Calculated properties

[HSE06] wurtzite gallium mononitride, Ta_{Ga} center, charge +1, spin 1/2, about Cs symmetry, nucleus: N with 3 Ga at 1.98 Å and 1 Ta at 2.05 Å, 2.05 Å from the atom with the most spin: smallest-magnitude principal value of the ¹⁴N hyperfine tensor = -0.48 MHz, ¹⁴N principal hyperfine coupling constant (middle by magnitude) = -5.67 MHz, largest-magnitude principal value of the ¹⁴N hyperfine tensor = -5.73 MHz, core-polarization correction to the ¹⁴N Fermi-contact hyperfine coupling = -0.40 MHz
[HSE06] wurtzite aluminium nitride, Zn_{Al}–Li_{Al} center, charge 0, spin 3/2, about Cs symmetry, nucleus: N with 3 Al at 1.89 to 1.92 Å and 1 Li at 2.13 Å, with the most spin, mean of 2 alike: smallest-magnitude principal value of the ¹⁴N hyperfine tensor = -5.16 MHz, ¹⁴N principal hyperfine coupling constant (middle by magnitude) = -5.24 MHz, largest-magnitude principal value of the ¹⁴N hyperfine tensor = 29.5 MHz, core-polarization correction to the ¹⁴N Fermi-contact hyperfine coupling = -11.4 MHz
[HSE06] hexagonal boron nitride, V_{N}–B_{N} center, at the measured lattice, charge 0, spin 1/2, about Cs symmetry, nucleus: N with 3 B at 1.44 to 1.45 Å, 3.59 Å from the atom with the most spin, mean of 2 alike: smallest-magnitude principal value of the ¹⁴N hyperfine tensor = 1.74 MHz, ¹⁴N principal hyperfine coupling constant (middle by magnitude) = 1.76 MHz, largest-magnitude principal value of the ¹⁴N hyperfine tensor = 4.09 MHz, core-polarization correction to the ¹⁴N Fermi-contact hyperfine coupling = -0.65 MHz